First-principles data

AM05 run on monoclinic hafnium zirconium zinc oxide Hf3Zr3Zn2O2 (Cm) (remark: doubtful: it includes the strain energy of another functional's geometry) finished: energy of mixing from Zr3ZnO and Hf3ZnO in the Cmcm structure = 0.286 meV/atom